r²SCAN run on Ge (Fd-3m), B replacing Ge at a full screw dislocation, Burgers vector 1/2⟨110⟩, line along ⟨110⟩, core structure: glide set, reconstructed with a double period, one defect per 16.1 Å of line finished: distance from B to its nearest atom (at the core, charge -1) = 2.1 Å, Löwdin charge of B (at the core, charge -1) = -0.58 e, distance of its best site from the core's centre (charge -1) = 4.3 Å, excess Voronoi volume of its best site in the clean core (charge -1) = -3.3 %